- MgZnO₂ in P4̄m2, +0.75% equibiaxial strain in (001): DFT (PBE) (remark: without LO-TO splitting) maximum zone-center phonon frequency (no LO-TO splitting) 515 1/cm
- SnSi₃ in R3m, uniaxial strain ∥ [0001]: +3%, transverse dimensions constant: CHGNet 0.3.0 (machine-learned potential) (remark: without LO-TO splitting) maximum zone-center phonon frequency (no LO-TO splitting) 320 1/cm
- Ba₆GaN₅ in P6₃/mcm: MACE-MPA-0 (machine-learned potential) (remark: without LO-TO splitting) maximum zone-center phonon frequency (no LO-TO splitting) 493 1/cm
- indium monoselenide (InSe) in R3m, -0.75% equibiaxial strain in (0001): PBE+D3(BJ) (remark: without LO-TO splitting) maximum zone-center phonon frequency (no LO-TO splitting) 227 1/cm; vs expt.: unstrained InSe (γ (3R), R3m): highest zone-centre phonon 225 cm⁻¹ (single crystal, A1 nonpolar mode, Raman scattering)